First-principles data

Formula & Symmetry & System & Functional & Remark & Result \\
\hline
monoclinic Sr-Pt-Zn compound Sr$_{2}$PtZn(010) surface & No. 11 & 4.4 Å film & r2SCAN+SOC & - & near-Fermi-level density of states (DOS, window half-width ≈ 0.2 eV) 0.222 states/eV per atom \\
tetragonal zirconium copper arsenide Zr$_{4}$CuAs & No. 124 & - & LDA & - & calculated bandgap 0.00 eV \\
rhombohedral ordered Ta$_{0.75}$Nb$_{0.25}$S$_{2}$ & No. 166 & - & MACE-MPA-0 (machine-learned potential) & doubtful: it includes the strain energy of another functional's geometry & enthalpy of mixing ΔH$_{mix}$ from the R$\bar{3}$m end members TaS$_{2}$ and NbS$_{2}$ -4.292 meV atom⁻¹ \\
tetragonal In-Bi compound InBi & No. 129 & Bi-site As (As$_{Bi}$), 1 in 16 & PBEsol & - & unit-cell parameter a 4.875 Å; length of lattice vector c 4.873 Å; mean distance between the dopant and its 4 nearest neighbours 2.837 Å; lattice volume change on a per-atom basis -1.088 % \\
Ir2CoPtGe4Si4 & P2/m & - & PET-OMat-S (machine-learned potential) & - & G$_{Hill}$ 19.84 GPa; VRH-averaged elastic modulus E 56.86 GPa; highest zone-center phonon frequency of the computed cell 308.1 1/cm; enthalpy of mixing ΔH$_{mix}$ from the R$\bar{3}$m end members IrPtGe$_{2}$Si$_{2}$ and IrCoGe$_{2}$Si$_{2}$ 2.193 meV atom⁻¹; polycrystalline Poisson's ratio ν (Hill average) 0.433; v$_{L}$ (polycrystal) 4.344 km s⁻¹ \\
foordite SnNb$_{2}$O$_{6}$ & - & Nb-site Ta (Ta$_{Nb}$), 1 in 8 & PBEsol & - & substitution energy E$_{sub}$ -0.62 eV \\
monoclinic Au-Ag compound Au$_{7}$Ag$_{3}$ & No. 12 & - & r²SCAN & - & near-Fermi-level density of states (DOS, window half-width ≈ 0.4 eV) 0.257 states/eV per atom \\
tetragonal Y-Sc-Cu compound YSc$_{3}$Cu$_{4}$ & No. 123 & neutral Sc vacancy (V$_{Sc}$) (site 2 of 3), 32-atom cell, from the pure elements & HSE06 & doubtful: it includes the strain energy of another functional's geometry & energy of formation 1.96 eV \\
beta-Ba$_{2}$TiO$_{4}$ & - & Ti-site Fe (Fe$_{Ti}$), 1 in 4 & r²SCAN & - & substitution energy E$_{sub}$ 6.01 eV \\
monoclinic Ag$_{2}$HgSnS$_{3}$Te(010) surface & No. 8 & 16.3 Å film & PBEsol & - & surface energy γ 0.29 J m-2 \\
monoclinic zirconium vanadium oxide ZrVO$_{4}$ & No. 13 & neutral vanadium vacancy (Vac$_{V}$), 24-atom cell & r²SCAN & - & mean outward NN displacement Δr around the defect 0.199 Å; maximum host-atom displacement Δr$_{max}$ 0.309 Å \\
tetragonal Hf-Rh-In compound Hf$_{2}$Rh$_{2}$In & No. 127 & - & PBEsol & - & volume 18.0 Å3/atom \\